DFT results

- SiO₂ on the {0001} faces of 4H-SiC, C atom (bonded to 1 C at 1.57 Å and 3 Si at 1.92 to 1.94 Å; 1.7 Å from the defect's centre; 5.9 Å into the 4H-SiC from the interface at the C face (000-1) of 4H-SiC) at a Si vacancy (charge +1; spin moment 1 μB; 6.4 Å into the 4H-SiC from the interface at the C face (000-1) of 4H-SiC) in a stack: PBEsol ΔSCF on HSE06 geometries (remark: atoms' shifts narrowly missed their lab check; one small model of the interface; the mean of any spin-split line; atoms move off their sites) C 1s core-level shift (CLS) referenced to the same atom in the defect-free cell 1.05 eV
- CuAl2 (I4/mcm), free-standing 0.8 nm thick (100) film, 8 atomic layers, both faces Al-terminated and cut 1.09 Å above the next Al layer, with 3.5 O atoms/nm² adsorbed in an ordered layer on the top face: RPBE on rescaled r²SCAN geometries (remark: this method missed its lab check on elements' work functions; partly reconstructed from the ideal cut) mean work function φ (upper and lower surfaces) 4.16 eV
- tetragonal ruthenia (RuO₂) (P4₂/mnm), Arᵢ diffusion, highest-lying saddle configuration for diffusion in 3D, argon neighboured by 4 Ru and 6 O, host oxygen dislodged from lattice sites: r²SCAN (remark: run without spin, though r2SCAN would give the crystal moments; rough, from a coarse k-mesh) trace of the relaxation volume tensor 15.8 Å³
- Al(CH3) adsorbed on Al-terminated NiAl(100): rev-vdW-DF2 (remark: this method missed its lab check) formation energy referenced to solid Al and gas-phase CH₄ and H₂ -0.55 eV
- a-InGaO (In:Ga = 2:1), O atom (neighbours In at 2.13 Å (which has 6 O), In at 2.13 Å (6 O), In at 2.14 Å (5 O), In at 2.45 Å (6 O)), quenched, defect-free, sample ID 7, 1 eV broadening applied, energy calibrant: measured ZnO peak: LAK with a full core hole on r²SCAN geometries (remark: such values missed their lab check; a learned potential made the glass) O K-edge onset energy (σ = 0.25 Mb) 531.55 eV, absorption-weighted mean photon energy ⟨E⟩ at the O K edge from 528 to 548 eV 538.38 eV, energy of the 1st of 3 peaks in the oxygen K-edge X-ray absorption spectrum 533.3 eV, O K-edge photoabsorption peak location (no. 2 of 3) 536.5 eV, O K-edge photoabsorption peak location (no. 3 of 3) 538.7 eV
- vacancy on the Si site near the interface of the HfO₂/SiO₂ layers on Si(110), d = 6.5 Å into Si, interface 1, upper Si (110)/SiO₂, 4 Si neighbours bonded to the site, EF = VBM(Si), referenced to Si: HSE (remark: one site in one model; a nearby site is lower; a lower state of another sort isn't counted; not checked against measurements) E_form(q = +2) 3.66 eV, E_form(q = +1) 3.46 eV, E_form(q = -1) 4.34 eV
- Zn at the Cu(001)/TiN(001) coincidence interface, one solute per 0.83 nm² of interface, lattice-matched at 13:9 surface cells with a 33.7° twist, mismatch strain of 1.5% and 1.5% taken up by TiN: r²SCAN (remark: not checked against measurements; an idealized interface, with no sites tried inside the TiN) ΔE_seg^s, bulk Cu substitutional site → TiN fracture surface (negative if segregation is favored) 1.51 eV
- amorphous Ni₅₀Zr₅₀ with one added Si atom, starting positions at the largest voids, after relaxation, mean over sites: r²SCAN (remark: a learned potential made the glass) Bader effective charge of Si at its stable site, positive for electron loss -0.95 e, Bader atomic volume of Si in the relaxed resting position 17.9 Å³, atomic magnetic moment of Si at a local energy minimum 0 μ_B, nearest-neighbor distance of Si in the relaxed structure 2.25 Å
- polar Pca2₁ HfO₂ with cation-site fractions of 12.5% Sc and 6.25% Mo, σ = 0, Hf₂₆Sc₄Mo₂O₆₄ SQS (one configuration), monodomain, direction 1 = longest axis, direction 3 = +P defined from the fluorite structure: r²SCAN+rVV10 (remark: not checked against measurements) elastic stiffness coefficient c11 (Voigt notation) 339 GPa, elastic stiffness coefficient c22 (Voigt notation) 378 GPa, elastic stiffness coefficient c33 (Voigt notation) 384 GPa, elastic stiffness coefficient c23 (Voigt notation) 119 GPa, elastic stiffness coefficient c13 (Voigt notation) 93 GPa, elastic stiffness coefficient c12 (Voigt notation) 123 GPa
- rhombohedral lanthanum aluminium oxide (R-3c), point defect Pb_Al: r²SCAN with HSE06 band edges (remark: spin-orbit coupling matters here, and is left out; r2SCAN misplaces the host's 4f levels; the host's gap may be too narrow; this method missed its lab check) ε(-/+) − Ev 3.91 eV, Ec − ε(-/+) 1.41 eV
- a-SiO₂ (1.4 free OH nm⁻²), etch step (*O)3Si(OH) + HF(g) → (*O)3SiF + H2O(g) (HF replacing OH), Si center with Si-O distances of 1.62, 1.64, 1.64 and 1.66 Å before reaction, 1.62 Å bond cleaved, 1.45 nm² simulation cell: r²SCAN+rVV10 (remark: not checked against measurements; one patch of a glass that a learned potential made; one site of one small amorphous model; the surface is metastable, as it has a lower form) adsorption energy ΔE_ads of the unreacted species (more negative = more strongly bound) -0.65 eV
- polar orthorhombic Hf₀.₅Zr₀.₅O₂ (space group Pca2_1) with 12.5% of the cations replaced by Y and 6.25% of the anions replaced by F, stress-free, single Hf₁₄Zr₁₄Y₄O₆₀F₄ special quasirandom structure, collective polarization reversal through the nonpolar tetragonal intermediate: r²SCAN+rVV10 (remark: this method missed its lab check; the tetragonal structure is distorted; real films switch at far lower fields) forward-switching intrinsic Ec, from the steepest gradient of the energy–polarization path 11.3 MV/cm, Ec,int from the path's maximum slope, backward direction 11.4 MV/cm
- β-Si₃N₄(0001) surface with 6.0 NH₂ and 6.0 NH groups per nm², O atom (in a molecule with no bond to the surface; bonded to C and Si; accepting an H bond from N; one of 3 alike) of intact adsorbed SiPh(OMe)3, adsorbed at an areal density of 0.67/nm²: PBEsol ΔSCF on r²SCAN+rVV10 geometries (remark: its lab check passed, but had no case like this) O 1s BE (vs. E_vac of the adsorbate-free surface, one-point calibration to experiment) 537.11 eV
- Mn on an Al site at the Al-terminated θ-CuAl₂(001)/Ta-terminated WC-type TaN(0001) coincidence interface, one solute per 1.08 nm² of interface, lattice-matched at 3:15 surface cells with a 15° twist, mismatch strain of 0.1% and -3.7% taken up by TaN: r²SCAN (remark: this method missed its lab check; an idealized interface, with no sites tried inside the TaN; the fracture surfaces are metastable; the host has moments that may be an artifact; the conductor would break within itself first) ΔW_sep per solute atom (Rice-Wang), solute on the TaN fracture surface, negative for embrittlement 0.23 eV, change in Griffith work of interfacial separation due to the solute, per unit area, solute on the TaN free surface after cleavage 0.03 J/m2
- cubic gold dialuminide (AuAl₂) (Fm-3m), isolated 1.73 nm thick (111) slab, 15-atomic-layer slab, Al-terminated on both sides, unrelaxed spacing of 0.87 Å to the subsurface Au layer: PBEsol on rescaled r²SCAN geometries density of states at the Fermi level 0.408 states/(eV atom)
- a-GaZnO (Ga:Zn = 1:1), Zn atom (neighbours O at 1.90, 1.95 and 2.04 Å; nearest metal Ga at 2.68 Å; 2.38 Å from the defect) at an O vacancy (charge +1; the missing O was bonded to 2 Ga and 1 Zn; nearest metals Ga at 1.6 Å, Ga at 2.0 Å, Zn at 2.4 Å, Zn at 3.1 Å and Zn at 3.2 Å): LAK on r²SCAN geometries (remark: not checked against measurements; a learned potential made the glass; the isotropic part lacks core polarization; this form is never the stable one in HSE06) isotropic ⁶⁷Zn hyperfine coupling constant 130 MHz, ⁶⁷Zn hyperfine coupling Axx (smallest-magnitude principal value) 116 MHz, principal ⁶⁷Zn HFCC (middle in magnitude) 120 MHz, ⁶⁷Zn hyperfine tensor eigenvalue of greatest magnitude 154 MHz
- the reaction SiClCH3* → SiCH3* + Cl* on Mo/Si-terminated tetragonal MoSi2(110): rev-vdW-DF2 transition-state Si–Cl bond length for the bond being broken 2.60 Å, rigid-slab imaginary frequency at the first-order saddle point, given as a positive number 46 1/cm, net Bader charge of the adsorbate at the transition state -0.51 e, ZPVE correction to the forward barrier height -0.01 eV
- amorphous 3:1:1 indium-gallium-zinc oxide, Ga atom (bonded to 5 O; 3.74 Å from the defect) at an O vacancy with one H 3.6 Å away (charge -1; as H on metal; the missing O was bonded to 3 In; the metals nearest to the vacant site are Ga at 1.7 Å, In at 1.7 Å, In at 2.3 Å, In at 3.1 Å and In at 3.1 Å): LAK on r²SCAN geometries (remark: such values missed their lab check; a learned potential made the glass; it may ionize in a larger cell; metals trap two of the electrons, and in HSE06 such forms are almost never as stable as charge +1; the sign means little, as η is near 1) gallium-71 quadrupolar coupling C_Q -17.4 MHz
- Si-H bond scission in SiF₃-H by OH⁻ with N(CH₃)₄⁺ in water, reactants plus 3 explicit H2O, preformed etchant complex conc. 1 M, associative mechanism, alt. to lowest path found: ωB97M-V/SMD//B3LYP-D4 (remark: this method missed its lab check; rough, as a constrained structure stands in for a saddle) activation free energy at 25 °C (largest rise from the reactants or any earlier minimum) 111.3 kJ mol⁻¹
- tetragonal SrTiO3 (I4/mcm), vanadium (V, which isn't a vacancy) on Ti's site, net spin 0 μB at charge +1 and 1 μB at charge 0: DD-r²SCAN + one-dimensional multiphonon theory with HSE06 coupling (remark: depends on the cell's size; may include a distortion of the host itself; from an extrapolated curve; such values missed their lab check badly, and real capture can be far faster) direct NMP electron capture cross section, 300 K, charge state +1 8.6e-15 cm²
- bare amorphous InGaZnO₄, band of the rock of CH3 bonded to Al (the higher in wavenumber of 2 such; one mode per cell) at the reacting site after the step AlMe2* → AlMe* + Me* (earlier: AlMe3 monomer dissociates at its bond to Me), 1.2 nm² supercell: r²SCAN+rVV10 (remark: one small patch, and a learned potential made the glass; the product may have lower forms) fraction of the band's vibrational character from the assigned motion 65 %
- Si on Mo's site beside a vacancy of S in free-standing monolayer 2H-MoS2: HSE (remark: not checked against measurements) formation energy when neutral (from diamond-structure Si, bcc Mo and α-S) 5.30 eV
- gaseous Rh(NH2)3F3: PW6B95-D3(BJ)//ωB97X-D3(BJ) (remark: spin-contaminated) energy of the quartet relative to the doublet 13.4 kJ/mol
- reaction Rh(CH2CHCH2)(CO)2* → Rh(CH2CCH2)(CO)2* + H* on Si-terminated MnP-type RhSi(011) (axes b < a < c) precovered with 3.8 CH2CHCH2 per nm², 1.58 nm² surface supercell: harmonic transition-state theory on rev-vdW-DF2 (remark: this method missed its lab check on clean surfaces' barriers; the layer has a lower arrangement that the search missed; the surface itself rearranges; the barrier may be too low, as DFT didn't follow the whole path; any barrier to entering the layer is left out; may be too fast, as any rise to the separated fragments isn't counted) log10 of the reactive sticking probability at 300 °C, assuming no blocking by the layer -5.0
- cubic ordered Ga₀.₇₅Al₀.₂₅P (P-43m), point defect F_P, atomically ordered alloy: DD-RSH-CAM most positive stable charge state 2 e
- the gas-phase ligand exchange Mo(CH2CHCH2)4 + BH3 → MoH(CH2CHCH2)3 + BH2CH2CHCH2: transition-state theory with Eckart tunneling on ωB97M-V//ωB97X-D3(BJ) (remark: not checked against measurements; the pair may be trapped as a complex) log10 of the per-collision reaction probability at 100 °C in the high-pressure limit -10.9, log10 of the per-collision reaction probability at 200 °C in the high-pressure limit -9.5, log10 of the per-collision reaction probability at 300 °C in the high-pressure limit -8.5, log10 of the per-collision reaction probability at 400 °C in the high-pressure limit -7.8
- amorphous 1:3:6 indium-gallium-zinc oxide, O atom (bonded to 1 In and 3 Zn at 1.92 to 2.10 Å), quenched sample no. 6, free of defects: r²SCAN with semicore states (remark: such values missed their lab check; a learned potential made the glass) ¹⁷O quadrupolar coupling constant C_Q 2.78 MHz
- amorphous Cu₅₀Zr₅₀ with one added In atom, starting positions at the largest voids, after relaxation, mean over sites: r²SCAN (remark: not checked against measurements; a learned potential made the glass; some hops don't start from their lowest state; some hops end in hardly any well) saddle-point solution energy of the lowest-barrier hop vs. bulk In 0.94 eV
- beta-gallium sesquioxide (C2/m), C_O–Hᵢ complex, O sublattice position coordinated by 3 Ga atoms, mean separation 1.91 Å, total spin magnetization 1 μB (charge state 0), 0 μB (charge state -1): HISS + one-dimensional multiphonon theory with HSE06 coupling (remark: one charge is never the lowest (negative U); other routes probably dominate; depends on where the coupling is taken; such values missed their lab check badly, and real capture can be far faster) direct NMP electron capture cross section, 300 K, charge state 0 1.6e-20 cm²
- amorphous In-Zn oxide (In:Zn = 1:3), In atom (bonded to 5 O; to 6 O without the defect; 2.65 Å from the defect) at an O vacancy (charge +2; the missing O was bonded to 1 In and 3 Zn; nearest metals Zn at 2.2 Å, Zn at 2.4 Å, Zn at 2.4 Å, In at 2.6 Å and Zn at 3.1 Å): LAK on r²SCAN geometries (remark: such values missed their lab check, which had only other elements; a learned potential made the glass) ¹¹⁵In nuclear quadrupole coupling constant (C_Q) 139 MHz
- surface-fluorinated wurtzite ZnO(10-10), θ(F) = 11.9 nm⁻², ligand transfer F* + AlCl(CH3)2 → CH3* + AlFCl(CH3), which hands CH3 to a top Zn atom (originally bonded to 4 F and 1 O), surface unit cell of 1.34 nm²: rev-vdW-DF2//r²SCAN+rVV10 (remark: r2SCAN+rVV10 missed its lab check on barriers; a higher saddle may lie on the way; a lower path may exist; a more strongly bound state lies off this path; the surface is metastable, as it has a lower form) overall activation energy with desorption included, taken as the largest climb from any state to a later one 1.58 eV
- the reaction AlI3* → AlI2* + I* on Al/Ir-terminated IrAl(110) precovered with 15.6 Ir per nm², 1.02 nm² cell: harmonic transition-state theory on rev-vdW-DF2 (remark: this method missed its lab check on clean surfaces' barriers; may be too fast, as any rise to the separated fragments isn't counted) log10 γ at 300 °C, γ = reaction probability per gas-surface collision 0.0